Calculated properties

- OH-functionalized 4H-SiC(0001) with one group per top-layer Si atom, band of the bend of OH bonded to Si (2 modes per cell) at the reacting site after the step O-H* + SiMe3(NMe2) → O-SiMe3* + HNMe2, 1.0 nm² cell: rev-vdW-DF2 (remark: an idealized termination; the product may have lower forms) intensity-weighted mean harmonic frequency 934 1/cm
- o-HfO2 (Pca21) with 6.25 cation % Al filled layer by layer into adjacent cation planes stacked along [001] and compensating vacancies at 1.56% of the O positions, stress-free, Hf30Al2O63 cell: PBEsol (remark: not checked against measurements) Hill bulk modulus, BH 203 GPa, Hill shear modulus, GH 102 GPa
- wet chemical oxidation of the Ga-P bond in GaP (cluster model Ga(OH)2(H2O)-PH2) by aqueous Br2, 3 further explicit waters, etchant at 1 mol/L, multistep oxidation: ωB97M-V/SMD//B3LYP-D4 (remark: this method missed its lab check; includes the metal's uptake of water; the metal may hold too few waters) electronic energy of the pre-reaction complex with respect to the separated reactants -59.7 kJ/mol, electronic energy of the first intermediate relative to the separated reactants (with the bond whole and no new group other than water on the metal after the oxidant has split) -218.9 kJ/mol, electronic energy of the second intermediate relative to the separated reactants (with the bond whole and no new group other than water on the metal after the oxidant has split) -232.8 kJ/mol, electronic energy of the third intermediate relative to the separated reactants (with the bond whole and a new group other than water on the metal after the oxidant has split) -246.7 kJ/mol, electronic energy of the fourth transition structure (breaking of the Ga–P bond) measured from the reactants at infinite separation -233.5 kJ/mol, ΔEel(separated reactants → product complex) -350.9 kJ/mol
- MgCu2-type SrAl2, r2SCAN structure: LAK + Boltzmann transport with a constant mean free path (remark: the same calculation in r2SCAN missed its lab check) 295 K ordinary Hall coeff. (low field, − for electrons, + for holes) 4.00 ×10⁻¹⁰ m³/C
- TiAl in P4/mmm, free-standing 0.6 nm diameter [110] nanowire, indices of the four-atom cell, 5 atoms per repeat, as Al3Ti2: RPBE on rescaled r2SCAN geometries density of states at the Fermi level 0.860 states/(eV atom)
- Ni in place of one W atom 1.5 Å below the W(100) surface: rev-vdW-DF2 Ni height above the topmost atoms of the clean surface -1.91 Å, Ni offset from the lattice site 0.44 Å, Ni–W NN distance 2.50 Å, net Bader charge of Ni -0.44 e, maximum displacement of the host atoms 0.61 Å
- neutral He atom interacting with a neutral Zn atom in vacuum, lowest electronic state found, relative to the separate atoms: scalar-relativistic r2SCAN (remark: not checked against measurements) V(r = 0.05 Å) 11768.3 eV, V(r = 0.07 Å) 7389.2 eV, V(r = 0.1 Å) 4340.3 eV, V(r = 0.125 Å) 3039.3 eV, V(r = 0.15 Å) 2226.8 eV, V(r = 0.2 Å) 1287.4 eV
- F⁺ fragment ion production via e⁻ + NbF3Cl2 → NbF2Cl2 + F⁺ + 2e⁻ in the gas phase: B2GP-PLYP-D3(BJ)//ωB97X-D3(BJ) (remark: not checked against measurements) reaction threshold energy from thermochemistry at 0 K 22.27 eV